{"formula": "dried non-crystalline SiO2 with strained, surface-exposed Si and free OH at an areal density of 1.4 nm⁻²", "case": "C atom (in C5HF6O2; bonded to H and 2 C) of reacted hexafluoroacetylacetone (enol) (split into C5HF6O2 (on Si) and H (on O)), adsorbed at a surface density of 0.69 × 10¹⁴ per cm²", "xc": "HSE06 ΔSCF on r²SCAN+rVV10 geometries", "remark": "its lab check passed, but had no case like this; one small patch, and a learned potential made the glass; the surface is metastable, as it has a lower form; other products may be lower", "BE(C 1s) relative to E_vac of the surface prior to adsorption (single-line experimental calibration) [eV]": 291.30}
{"formula": "hydroxylated monoclinic HfO2(-111) surface (2.3 terminal OH/nm², 2.3 bridging OH/nm²)", "case": "C atom (in C10H24MoN3; bonded to N and 3 C; C-N 1.44 Å, C-C 1.53 to 1.54 Å) of the adsorbed product of the step O-H* + Mo(NtBu)2(NMe2)2 → O-Mo(NtBu)2(NMe2)* + HNMe2, adsorbed at a surface density of 0.76 × 10¹⁴ per cm²", "xc": "HSE06 ΔSCF on r²SCAN+rVV10 geometries", "remark": "its lab check passed, but had no case like this; the product may have lower forms", "BE(C 1s) relative to E_vac of the surface prior to adsorption (single-line experimental calibration) [eV]": 291.48}
{"formula": "Ru(0001)-p(2×2)-O (θ = 1/4, hcp sites)", "case": "C atom (bonded to 3 H and C) of intact adsorbed EtI, adsorbed at a surface density of 0.99 × 10¹⁴ per cm²", "xc": "PBEsol ΔSCF on r²SCAN+rVV10 geometries", "remark": "its lab check passed, but had no case like this", "binding energy of the C 1s photoemission line (zero at the Fermi level, calibrated using one measured line) [eV]": 284.70}
{"formula": "pristine molybdenum (110) substrate", "case": "C atom (bonded to 3 H and C) of intact adsorbed RuCpEt(CO)2, adsorbed at a surface density of 0.89 × 10¹⁴ per cm²", "xc": "PBEsol ΔSCF on r²SCAN+rVV10 geometries", "remark": "its lab check passed, but had no case like this", "binding energy of the C 1s photoemission line (zero at the Fermi level, calibrated using one measured line) [eV]": 284.59}
{"formula": "Si(100)-(2×1):H with H–Si–Si–H dimers", "case": "C atom (in C4F5; bonded to 2 C, and to Si of the surface) of reacted hexafluorobutadiene (split into C4F5 (on Si) and F (on Si)), adsorbed at a surface density of 0.85 × 10¹⁴ per cm²", "xc": "HSE06 ΔSCF on r²SCAN+rVV10 geometries", "remark": "its lab check passed, but had no case like this; other products may be lower", "BE(C 1s) relative to E_vac of the surface prior to adsorption (single-line experimental calibration) [eV]": 289.56}